Ge-substituted ZnO (P63mc, Zn-site dopant fraction 2.78%, dopant concentration 1.2×10²¹ cm⁻³) (without spin-orbit coupling, periodic arrangement of neutral dopant atoms, undoped bulk r2SCAN cell dimensions) was studied in TASK on r²SCAN geometries (remark: the same calculation in HSE06 missed its lab check), where its optical (conductivity) effective mass of electrons equals 0.548 m_0 and its unscreened plasma energy ħω_p equals 2.43 eV. Within TASK on r²SCAN geometries, Ti-doped InGaZnO<sub>4</sub> (R3m, 6.25% of Zn sites, 7.7×10²⁰ cm⁻³) (periodically doped crystal, Ga and Zn segregated by layer, neutral dopants, cell held at the pristine r2SCAN size and shape, no spin-orbit interaction) (remark: the same calculation in HSE06 missed its lab check) is found to have an optical (conductivity) effective mass of electrons of 0.602 m_0 and an unscreened plasma energy ħω_p of 1.87 eV. Within TASK on r²SCAN geometries, GaAs (F-43m) with Se on 3.7% of the As sites (8.1×10²⁰ cm⁻³) (periodic array of neutral dopants, at the undoped r2SCAN lattice, no spin-orbit coupling) (remark: the same calculation in HSE06 missed its lab check; the sampled k-points may miss some valleys) is found to have an optical (conductivity) effective mass of electrons of 0.223 m_0 and an unscreened plasma energy ħω_p of 2.24 eV. hexagonal SiC (4H, P6₃mc) with 1.3×10²¹ Sb atoms/cm³ occupying 2.78% of the C positions (neutral impurity under periodic boundary conditions, hexagonal-layer site surrounded by 4 Si, site-symmetry group 3m, cell held at the undoped r2SCAN lattice, without spin-orbit coupling) was studied in TASK on r²SCAN geometries (remark: the same calculation in HSE06 missed its lab check; another form is close in energy, and other methods may prefer it; the mass is rough, as the band is strongly mixed), where its optical (conductivity) effective mass of electrons equals 0.445 m_0 and its unscreened plasma energy ħω_p equals 2.04 eV. Within TASK on r²SCAN geometries, Si (Fd-3m) with As on 1.85% of the Si sites (9.2×10²⁰ cm⁻³) (periodic array of neutral dopants, at the undoped r2SCAN lattice, no spin-orbit coupling) (remark: the same calculation in HSE06 missed its lab check) is found to have an optical (conductivity) effective mass of electrons of 0.362 m_0 and an unscreened plasma energy ħω_p of 1.87 eV. P-substituted 3C-SiC (F-43m) at a doping level of 3.0×10²¹ atoms/cm³ (6.25% of C lattice positions) (without spin-orbit coupling, periodic arrangement of neutral dopant atoms, undoped bulk r2SCAN cell dimensions) was studied in TASK on r²SCAN geometries (remark: the same calculation in HSE06 missed its lab check), where its optical (conductivity) effective mass of electrons equals 0.383 m_0 and its unscreened plasma energy ħω_p equals 3.30 eV. Within LAK on r²SCAN geometries, InGaZnO4 (R3m) with Si on 25% of the Zn sites (3.1×10²¹ cm⁻³) (crystal with Ga and Zn in separate layers, periodic array of neutral dopants, at the undoped r2SCAN lattice, no spin-orbit coupling) (remark: the same calculation in HSE06 missed its lab check) is found to have an optical (conductivity) effective mass of electrons of 0.861 m_0 and an unscreened plasma energy ħω_p of 3.13 eV. Within r2SCAN, Si-substituted ZnO (P63mc, Zn-site dopant fraction 6.25%, dopant concentration 2.6×10²¹ cm⁻³) (without spin-orbit coupling, periodic arrangement of neutral dopant atoms, undoped bulk r2SCAN cell dimensions) (remark: the same calculation in HSE06 missed its lab check) is found to have an optical (conductivity) effective mass of electrons of 0.734 m_0 and an unscreened plasma energy ħω_p of 3.15 eV.